Task: estimate the r²SCAN result for an O atom (bonded to 2 In and 1 Ga; to 3 In and 1 Ga without the defect; 2.31 Å from the defect) at an O vacancy (charge +2; the missing O was bonded to 2 In and 1 Ga; nearest metals Ga at 2.1 Å, In at 2.2 Å, In at 2.3 Å, In at 3.2 Å and Zn at 3.3 Å) in a-InGaZnO (In:Ga:Zn = 3:1:1) (remark: such values missed their lab check; a learned potential made the glass; includes a lasting rearrangement of the glass).
Answer: ¹⁷O quadrupole coupling constant (C_Q) 4.80 MHz and EFG asymmetry parameter η 0.34

Q: What does HSE06 on r2SCAN geometries give for an O atom (bonded to 2 In and 2 Zn; 2.64 Å from the defect) at an O vacancy (charge +2; the missing O was bonded to 1 In and 3 Zn; nearest metals Zn at 2.2 Å, In at 2.3 Å, Zn at 2.3 Å, Zn at 2.9 Å and Zn at 3.7 Å) in a-InGaZnO (In:Ga:Zn = 5:1:6) (remark: such values missed their lab check; a learned potential made the glass; includes a lasting rearrangement of the glass)?
A: The ¹⁷O quadrupole coupling constant (C_Q) is 2.99 MHz.

Q: What does LAK on r2SCAN geometries give for an O atom (bonded to 2 Ga and 1 Zn; to 2 Ga and 2 Zn without the defect; 2.79 Å from the defect) at an O vacancy holding one H (charge -1; as H on metal; the missing O was bonded to 1 Ga and 2 Zn; nearest metals Ga at 1.7 Å, Zn at 2.0 Å, Zn at 2.3 Å, Zn at 2.8 Å and Ga at 3.6 Å) in amorphous Ga-Zn-O with Ga:Zn = 1:1 (remark: such values missed their lab check; a learned potential made the glass; it may ionize in a larger cell; metals trap two of the electrons)?
A: The ¹⁷O quadrupole coupling constant (C_Q) is 5.17 MHz.

Task: estimate the r²SCAN result for an O atom (bonded to 3 Ga; 3.25 Å from the defect) at an O vacancy with one H 2.0 Å away (charge -1; as H on metal; the missing O was bonded to 1 In and 2 Ga; the metals nearest to the vacant site are Ga at 1.5 Å, In at 1.6 Å, Ga at 2.3 Å, Ga at 3.3 Å and Zn at 3.6 Å) in amorphous In-Ga-Zn oxide (In:Ga:Zn = 1:4:1) (remark: such values missed their lab check; a learned potential made the glass; metals trap two of the electrons, and in HSE06 such forms are almost never as stable as charge +1).
Answer: ¹⁷O quadrupole coupling constant (C_Q) 4.26 MHz and EFG asymmetry parameter η 0.61